PBEsol on HSE06 geometries predicts that a V_{N}-B_{Al} pair in AlN (charge 0, spin 1/2, about Cs symmetry, nucleus: Al with 4 N at 1.88 to 1.94 Å, 3.01 Å from the atom with the most spin) has a quadrupole coupling constant C_Q(²⁷Al) of 3.04 MHz and an atomic spin population (Voronoi partitioning) of 0.011 electrons.
HSE gives Mo on Al's site in alpha-Al2O3 (R-3c) (charge +2, spin 1/2, about C1 symmetry, nucleus: Al with 6 O at 1.83 to 2.00 Å, 3.58 Å from the atom with the most spin) a quadrupole coupling constant C_Q(²⁷Al) of 3.22 MHz, a η_EFG of 0.28, an atomic spin population (Voronoi partitioning) of 0.005 electrons, a PAW-sphere s spin population of the atom of 0.001 electrons, a site-projected net spin of p character (PAW sphere) of 0.002 electrons and an atomic d spin population ρ_d (PAW sphere) of 0.001 electrons.